Relaxed structures from a DFT study of an O vacancy holding one H in amorphous In-Ga oxide (In:Ga = 1:5)

They can include metastable forms and reference structures, such as a clean host or a free molecule. Learned potentials proposed many of the starting structures, and made any amorphous part.

A periodic cell (Ga60HIn12O107, charge +1), relaxed in r2SCAN:
180
Lattice="13.0556 0 0 0 13.0556 0 0 0 13.0556" pbc="T T T"
O 0.023 7.062 0.035
Ga 9.782 9.923 0.012
In 7.816 7.672 0.231
O 9.315 11.699 0.165
O 11.527 5.032 0.286
Ga 0.305 4.729 0.581
O 0.269 2.827 0.684
Ga 11.308 6.906 0.734
In 1.97 7.654 0.744
O 9.464 6.479 0.846
Ga 4.484 9.239 0.785
O 11.091 8.825 0.88
O 5.634 3.242 1.028
O 2.073 5.51 0.964
O 3.925 0.591 1.12
Ga 3.94 2.377 1.1
O 7.035 5.721 1.108
Ga 5.371 5.054 1.274
O 8.37 9.394 1.291
O 3.829 10.916 1.261
O 9.037 3.609 1.36
O 6.485 12.408 1.402
O 12.564 11.214 1.481
O 10.142 0.613 1.656
Ga 1.757 11.013 1.658
Ga 8.531 5.288 2.007
O 3.739 8.135 2.041
O 1.155 9.214 2.029
Ga 12.314 9.479 2.06
In 8.491 12.1 2.138
Ga 4.743 12.363 2.073
O 0.027 0.624 2.255
O 2.966 3.194 2.394
Ga 11.57 12.587 2.416
Ga 0.159 2.479 2.529
O 11.826 6.817 2.543
O 0.453 4.451 2.626
Ga 2.495 5.016 2.753
O 4.429 5.561 2.773
O 6.61 7.763 2.849
In 9.442 2.199 2.85
Ga 7.805 9.09 3.03
O 10.289 11.277 2.983
Ga 4.908 7.324 3.228
O 2.012 11.846 3.255
O 11.449 2.765 3.368
O 8.277 0.68 3.641
O 9.301 5.689 3.621
O 7.584 10.832 3.566
O 1.478 6.733 3.683
Ga 10.449 7.136 3.724
Ga 12.951 5.787 3.834
Ga 0.846 0.119 3.948
O 7.703 3.658 3.85
O 9.435 8.634 3.872
O 12.204 9.342 3.916
O 4.72 11.956 3.875
O 1.276 1.956 4.035
O 4.772 2.12 4.317
Ga 3.019 2.615 4.296
Ga 10.509 10.081 4.366
O 12.137 12.655 4.368
In 1.125 8.628 4.461
O 2.724 4.486 4.623
Ga 6.193 11.152 4.705
Ga 6.194 3.059 4.815
Ga 3.152 11.569 4.895
Ga 8.825 4.573 5.03
O 11.591 6.46 5.003
O 4.264 7.212 5.025
Ga 11.867 3.238 5.076
O 5.867 9.444 5.091
O 2.793 9.704 5.111
Ga 8.068 0.567 5.433
O 0.094 4.478 5.394
Ga 3.857 5.528 5.6
O 1.761 12.646 5.584
O 10.143 3.505 5.75
O 5.517 4.665 5.761
Ga 4.343 8.907 5.822
Ga 11.247 12.561 5.936
O 7.434 2.236 6.041
O 10.399 10.908 5.992
O 6.881 12.323 5.974
O 9.745 0.577 6.244
O 12.08 1.905 6.339
O 2.514 2.528 6.357
O 8.219 5.595 6.393
Ga 1.512 4.109 6.501
O 0.328 8.226 6.471
O 10.191 8.399 6.499
Ga 11.752 7.38 6.589
O 4.177 11.653 6.565
O 2.593 5.558 7.036
Ga 10.232 2.147 7.109
Ga 6.596 5.246 7.152
Ga 1.183 12.295 7.25
O 5.294 1.445 7.34
Ga 5.646 12.705 7.347
O 12.392 12.327 7.391
Ga 3.772 2.363 7.679
In 8.923 7.119 7.716
O 4.495 9.052 7.653
Ga 10.272 9.952 7.656
H 4.211 3.927 7.804
Ga 0.023 1.896 7.881
Ga 7.151 2.158 7.907
O 11.021 6.321 7.877
O 6.575 6.867 8.014
O 1.865 10.792 7.997
O 0.727 3.534 8.232
Ga 3.723 10.685 8.258
O 1.428 0.754 8.359
O 9.008 2.62 8.4
O 6.529 3.883 8.407
In 0.788 9.031 8.381
O 7.354 0.393 8.478
O 10.032 11.67 8.647
O 8.994 9.012 8.711
O 11.787 9.463 8.682
O 11.46 1.447 8.759
Ga 2.352 6.06 8.837
O 2.434 7.88 8.889
Ga 5.507 8.082 8.855
O 5.117 11.814 8.882
Ga 11.54 12.606 9.129
O 8.979 5.808 9.449
Ga 4.946 3.937 9.541
O 0.619 5.859 9.497
Ga 8.632 12.611 9.48
O 3.998 2.312 9.595
Ga 10.848 5.842 9.611
O 3.447 4.99 9.897
O 6.438 9.276 9.884
Ga 0.241 4.032 10.044
O 11.424 4.152 10.035
O 3.522 10.186 10.146
Ga 1.209 0.528 10.213
In 10.095 2.516 10.203
O 4.548 7.45 10.293
Ga 8.24 9.484 10.294
Ga 5.926 11.007 10.286
O 12.97 12.257 10.254
Ga 11.706 8.942 10.482
O 7.783 11.331 10.47
O 9.778 0.453 10.636
Ga 7.737 5.202 10.64
O 0.522 8.748 10.579
Ga 2.933 8.444 10.685
O 0.397 2.114 10.788
O 11.476 7.101 10.82
O 6.184 4.153 10.936
O 2.789 0.134 11.021
Ga 0.379 6.827 11.202
Ga 3.923 1.562 11.269
O 7.185 6.725 11.443
O 8.744 3.916 11.614
O 2.227 6.951 11.636
O 11.155 10.265 11.601
O 0.76 4.698 11.745
O 5.652 1.288 11.796
Ga 5.43 7.049 11.819
O 8.945 8.826 11.803
O 5.417 11.588 11.934
In 2.888 4.905 11.973
In 3.317 11.318 11.964
O 10.75 2.408 12.264
In 12.666 11.438 12.315
Ga 12.546 1.856 12.433
O 3.322 2.873 12.433
In 6.958 2.845 12.48
O 3.111 9.134 12.539
O 11.812 0.2 12.629
Ga 9.876 0.379 12.676
Ga 6.488 12.95 12.704
O 8.035 1.022 12.76
O 4.574 5.798 12.834
O 5.852 8.485 12.938
Ga 10.111 3.993 12.951
O 1.545 11.509 12.952

A periodic cell (Ga60HIn12O107, charge +1), relaxed in HSE06:
180
Lattice="13.0556 0 0 0 13.0556 0 0 0 13.0556" pbc="T T T"
O 7.891 1.016 0.027
Ga 9.816 9.899 0.033
In 7.86 7.665 0.149
O 9.341 11.66 0.229
O 11.634 5.035 0.278
Ga 0.361 4.627 0.585
O 9.525 6.368 0.65
O 0.279 2.752 0.698
Ga 11.368 6.891 0.719
In 1.961 7.649 0.73
Ga 4.485 9.231 0.742
O 5.728 3.299 0.945
O 2.077 5.481 0.945
O 4.507 0.594 1.008
Ga 4.091 2.37 1.047
O 11.069 8.78 0.956
Ga 5.441 5.093 1.209
O 7.065 5.852 1.151
O 8.411 9.285 1.306
O 3.83 10.874 1.337
O 9.12 3.66 1.388
O 6.516 12.062 1.413
O 12.438 11.222 1.469
O 10.151 0.608 1.665
Ga 1.883 10.961 1.675
Ga 8.58 5.331 1.949
O 3.712 8.095 1.961
O 1.15 9.242 2.004
Ga 12.326 9.497 2.06
Ga 4.832 12.228 2.145
In 8.48 12.079 2.164
O 0.017 0.587 2.267
O 3.041 3.065 2.34
Ga 0.148 2.436 2.546
O 11.839 6.744 2.532
Ga 11.543 12.586 2.457
O 0.517 4.407 2.629
Ga 2.565 4.881 2.667
O 4.443 5.53 2.693
In 9.437 2.195 2.804
O 6.502 7.85 2.917
Ga 7.809 9.055 3.035
O 10.251 11.341 3.1
Ga 4.835 7.295 3.198
O 2.066 11.87 3.243
O 11.458 2.723 3.387
O 8.218 0.72 3.59
O 9.27 5.786 3.573
O 7.617 10.784 3.623
O 1.458 6.79 3.732
Ga 10.504 7.159 3.718
O 7.636 3.724 3.834
Ga 13.004 5.772 3.82
Ga 0.858 0.094 3.94
O 9.451 8.624 3.891
O 12.19 9.345 3.919
O 4.755 11.905 3.935
O 1.297 1.924 4.019
Ga 3.022 2.588 4.314
O 4.775 2.115 4.364
Ga 10.487 10.077 4.405
O 12.145 12.69 4.408
O 2.75 4.466 4.526
In 1.092 8.634 4.524
Ga 6.177 3.1 4.814
Ga 6.236 11.089 4.768
Ga 3.168 11.561 4.93
Ga 8.751 4.679 4.953
O 11.624 6.457 4.993
O 4.209 7.2 5
Ga 11.827 3.26 5.082
O 2.797 9.7 5.105
O 5.91 9.427 5.264
Ga 8.011 0.572 5.377
O 0.103 4.44 5.385
O 10.064 3.575 5.619
Ga 3.795 5.515 5.575
O 1.775 12.645 5.572
O 5.483 4.7 5.757
Ga 4.331 8.877 5.83
Ga 11.203 12.567 5.939
O 7.437 2.246 6.027
O 10.39 10.906 6.041
O 6.872 12.33 5.981
O 9.701 0.598 6.164
O 2.523 2.545 6.34
O 8.19 5.645 6.373
O 11.914 2.026 6.477
O 0.298 8.25 6.503
O 10.205 8.403 6.53
Ga 1.448 4.053 6.567
Ga 11.746 7.367 6.582
O 4.167 11.68 6.602
Ga 10.043 2.244 6.944
O 2.54 5.513 7.012
Ga 6.569 5.288 7.135
Ga 1.19 12.326 7.234
O 5.302 1.44 7.349
O 12.394 12.343 7.359
Ga 5.659 12.699 7.381
Ga 3.8 2.394 7.639
In 8.92 7.127 7.718
O 4.447 9.043 7.662
Ga 10.268 9.95 7.695
H 4.218 3.96 7.755
Ga 7.131 2.155 7.892
O 11.018 6.31 7.861
O 1.849 10.799 7.939
Ga 12.942 1.875 7.995
O 6.568 6.887 8.033
O 0.688 3.49 8.258
Ga 3.711 10.69 8.253
O 7.358 0.393 8.449
O 1.362 0.762 8.363
O 9.02 2.62 8.382
O 6.52 3.891 8.355
In 0.794 9.059 8.382
O 8.965 9.022 8.701
O 11.795 9.537 8.731
Ga 2.349 6.04 8.817
O 10.045 11.696 8.751
O 2.405 7.848 8.855
Ga 5.51 8.128 8.854
O 5.114 11.798 8.907
O 11.501 1.295 8.998
Ga 11.655 12.473 9.117
O 8.995 5.821 9.441
O 3.978 2.355 9.548
Ga 4.969 3.953 9.518
O 0.64 5.817 9.519
Ga 8.617 12.661 9.519
Ga 10.865 5.84 9.595
O 3.483 5.011 9.876
O 6.411 9.323 9.91
O 11.434 4.148 10.009
Ga 0.248 4.011 10.079
O 3.391 10.18 10.098
Ga 1.201 0.536 10.221
In 10.125 2.503 10.199
O 4.534 7.494 10.275
Ga 8.223 9.507 10.284
Ga 5.951 11.078 10.345
O 13.054 12.18 10.292
O 0.566 8.724 10.542
Ga 11.755 8.949 10.514
O 7.792 11.338 10.467
Ga 7.753 5.213 10.63
Ga 2.89 8.432 10.651
O 9.412 0.642 10.803
O 0.422 2.116 10.829
O 11.51 7.101 10.783
O 6.223 4.139 10.888
O 2.792 0.161 11.008
Ga 3.968 1.563 11.191
Ga 0.404 6.821 11.192
O 7.174 6.738 11.403
O 5.718 1.275 11.633
O 8.741 3.954 11.631
O 2.251 6.939 11.64
O 11.235 10.224 11.685
O 0.816 4.667 11.759
Ga 5.425 7.088 11.785
O 8.968 8.858 11.778
In 2.925 4.894 11.948
In 3.228 11.295 11.868
O 5.297 11.624 11.949
O 10.759 2.511 12.26
Ga 12.485 1.858 12.427
O 3.401 2.846 12.412
In 7.011 2.794 12.391
In 12.658 11.503 12.396
O 11.695 0.223 12.515
O 3.096 9.163 12.517
Ga 9.739 0.364 12.724
O 4.61 5.793 12.778
Ga 10.134 4.101 12.942
O 5.866 8.489 12.922
Ga 6.21 13.046 12.921
O 0.04 7.171 13.04
O 1.558 11.56 13.015
